With optB88-vdW//r2SCAN+rVV10, we obtain for the reaction Si-H* + Hf(MeCp)2Me2 → Si-Me* + HfH(MeCp)2Me (Hf(MeCp)2Me2 = dimethylbis(methylcyclopentadienyl)hafnium) on Si(100)-(2×1), with one H on each dimer atom (1.18 nm² cell) (remark: r2SCAN+rVV10 missed its lab check on barriers; crowded by its periodic images) an E_TS − E_IS, with the adsorbed state as initial state (IS) of 1.18 eV. With HSE06-D3(BJ)//r2SCAN+rVV10 with a ωB97M-V cluster correction, we obtain for the reaction Ge2H6(g) → GeH3* + GeH3* (dissociative adsorption) at the two atoms of one dimer (bare Ge and bare Ge) on otherwise H-covered Si0.5Ge0.5(001)-2×1, strained to the lattice of Si (−2.0%) (2.36 nm² cell) (remark: r2SCAN+rVV10 missed its lab check on barriers; one random arrangement of the alloy) a surface reaction barrier from the adsorbed reactant, E_act of 1.18 eV, an E_TS relative to separated reactants of 0.57 eV and an overall barrier height, largest energy difference between any state and a later, higher one of 1.18 eV. With rev-vdW-DF2//r2SCAN+rVV10, we obtain for the reaction O-Sn(NMe2)3* + NH2 → O-Sn(NMe2)2(NMeCH2)* + NH3 (hydrogen abstraction by a radical; following O-H* + Sn(NMe2)4 → O-Sn(NMe2)3* + HNMe2; the grafted Sn is bonded to one O of the surface) on low-cristobalite SiO2(101) with 4.9 single silanol groups per square nanometre (1.63 nm² supercell) (remark: not checked against measurements; a lower path may exist; depends on whether the radical takes a hydrogen bond) a surface reaction barrier from the adsorbed reactant, E_act of -0.04 eV, an E_TS relative to separated reactants of -0.32 eV, a reverse reaction barrier relative to the adsorbed product state of 1.10 eV and an overall barrier height, largest energy difference between any state and a later, higher one, counting desorption of 0.50 eV. With r2SCAN+rVV10, we obtain for the reaction RuCp2 → C10H9Ru* + H* (by C-H scission, on the surface's metal atoms; RuCp2 = bis(cyclopentadienyl)ruthenium) at a full inhibitor layer of 3-hexyne (bound by hexyne → C6H9* + ½ H2; 2.8 per nm²) on clean TiN(100) (surface cell area 1.78 nm²) (remark: not checked against measurements; a higher saddle may lie on the way; an unconfirmed saddle; its electronic state is in doubt) an E_TS − E_IS, with the adsorbed state as initial state (IS) of 2.90 eV. With HSE06-D3(BJ)//r2SCAN+rVV10, we obtain for the reaction OH* + aniline → NHPh* + H2O on β-Si3N4(0001) slab carrying 6.0 OH and 6.0 NH surface groups per nm² (surface cell area 1.50 nm²) (remark: r2SCAN+rVV10 missed its lab check on barriers; the slab has a lower form) an E_TS − E_IS, with the adsorbed state as initial state (IS) of 2.64 eV and an E_TS relative to the separated reactants of 1.81 eV. With HSE06-D3(BJ)//r2SCAN+rVV10, we obtain for the ligand transfer F* + Hacac → acac* + HF, which hands acac to a top Hf atom (originally bonded to 5 F and 1 O) on amorphous HfO2 surface with an F coverage of 6.7 nm⁻² (1.19 nm² supercell) (remark: r2SCAN+rVV10 missed its lab check on barriers; a higher saddle may lie on the way; one patch of a glass that a learned potential made; the barrier may be largely the molecule's release from another site; the saddle may be that of another motion; the surface is metastable, as it has a lower form) a forward activation barrier starting from the adsorbed reactant of 1.26 eV, a transition state energy with respect to the separated reactants of -0.36 eV and a backward barrier from an intermediate of 0.51 eV. Calculations on the reaction SiH2Cl* → SiH2* + Cl* (further dissociation; following SiH2Cl2 → SiH2Cl* + Cl*; the grafted Si is bonded to two Ir of the surface) on clean Ir(111) (1.02 nm² supercell) with rev-vdW-DF2//r2SCAN+rVV10 (remark: not checked against measurements; a ligand had already left the adsorbed group, unlike in the equation; the starting fragment isn't quite the equation's) yield a reaction barrier of 0.18 eV and a ΔE‡_rev of 0.13 eV. With HSE06-D3(BJ)//r2SCAN+rVV10, we obtain for the ligand transfer F* + Hacac → acac* + HF, which hands acac to a top Al atom (originally bonded to 2 O and 2 F) on amorphous Al2O3 surface with an F coverage of 7.2 nm⁻² (1.11 nm² supercell) (remark: r2SCAN+rVV10 missed its lab check on barriers; a higher saddle may lie on the way; one patch of a glass that a learned potential made; the barrier may be largely the molecule's release from another site; the surface is metastable, as it has a lower form) a forward activation barrier starting from the adsorbed reactant of 1.34 eV, a transition state energy with respect to the separated reactants of -0.37 eV and an activation energy of the reverse reaction, measured from the adsorbed products of 0.08 eV.